Computed values

crystal; symmetry; case; theory; remark; result
NaAg₄Br₅; I4/mmm; +1.6% biaxial strain in the (001) plane; GFN1-xTB (tight binding); -; lowest optical phonon at the zone centre (negative if imaginary) 12.35 cm⁻¹
ordered Si₀.₅Ge₀.₁₂₅Sn₀.₃₇₅; Pmm2; at 2 GPa; DFT (r2SCAN); -; lowest optical phonon at the zone centre (negative if imaginary) 66.59 cm⁻¹
ordered Zn₀.₂Hg₀.₈Se; I-4; -; DFT (PBEsol); -; lowest optical phonon at the zone centre (negative if imaginary) 25.92 cm⁻¹
InGa3P2As2; P3m1; at 1 GPa; DFT (PBEsol); -; lowest optical phonon at the zone centre (negative if imaginary) 45.76 cm⁻¹
MnTlSn; I4mm; -; DFT-LDA; -; lowest optical phonon at the zone centre (negative if imaginary) 44.78 cm⁻¹
BaCaNi; P21/m; -; SevenNet-0 (machine-learned potential); doubtful: it relaxed to a cell whose proportions differ from the given one's by over 8%; lowest optical phonon at the zone centre (negative if imaginary) -68.71 cm⁻¹
Sn2GeSiO8; Cmmm; -; PET-MAD-S 1.6+D3(BJ) (machine-learned potential); -; "lowest optical phonon at the zone centre (negative if imaginary) 132.7 cm⁻¹; mean lattice thermal conductivity at 300 K 27.78 W/(m K); mean lattice thermal conductivity at 300 K with a single isotope of each element 28.94 W/(m K)"
RbIrSe₂; R3m; -; PET-OMat-S (machine-learned potential); -; "lowest optical phonon at the zone centre (negative if imaginary) 65.74 cm⁻¹; mean lattice thermal conductivity at 300 K 5.870 W/(m K); lattice thermal conductivity across the c axis at 300 K 8.061 W/(m K); lattice thermal conductivity along the c axis at 300 K 1.488 W/(m K); mean lattice thermal conductivity at 300 K with a single isotope of each element 6.011 W/(m K)"
Ca2InSbO6; C2/m; -; Hartree-Fock+SOC; -; lowest optical phonon at the zone centre (negative if imaginary) 90.79 cm⁻¹
SbGaSO₆; P312; -; MACE-MPA-0 (machine-learned potential); -; lowest optical phonon at the zone centre (negative if imaginary) -124.9 cm⁻¹
CaLa2AlO; P4/mmm; -; hybrid DFT (HSE06); -; lowest optical phonon at the zone centre (negative if imaginary) 87.79 cm⁻¹
NiSi₂; Fm-3m; -; optB86b-vdW; -; lowest optical phonon at the zone centre (negative if imaginary) 298.4 cm⁻¹
EuZn₂GaSi; I4mm; -; DFT (r2SCAN); -; lowest optical phonon at the zone centre (negative if imaginary) 80.23 cm⁻¹
HfTiWSn; P4mm; -; PET-OMat-S (machine-learned potential); -; lowest optical phonon at the zone centre (negative if imaginary) 111.3 cm⁻¹
AuInTe₂; P1; +1.6% biaxial strain in the (001) plane, other dimensions held; DFT (PBEsol); -; lowest optical phonon at the zone centre (negative if imaginary) 18.04 cm⁻¹
Ga₇P₃Bi₂Sb₂; R3m; -; DFT (PBEsol); -; lowest optical phonon at the zone centre (negative if imaginary) 22.88 cm⁻¹